First-principles data

Crystal	Space group	Case	Functional	Remark	Result
WTi₃CN	Imm2	-	PBE	-	electronic density of states near the Fermi level (within about 0.4 eV) 0.509 states/eV per atom
Al₂ClF₅	I4/mmm	-	SevenNet-l3i5 (machine-learned potential)	-	atomic volume 14 Å³/atom
FeNi3ZnAl3	P4mm	(110) surface, 4.1 Å film	PBE	-	electron work function 4.5 eV
Ge₃Bi₃Sb₂AsSe₁₂	-	nanosheet	PBE	doubtful: the cell and its end members may not have kept one structure	mixing enthalpy ΔH_mix with respect to GeBiSbSe₄ and GeBiAsSe₄ in the same 2D structure -2.924 meV/atom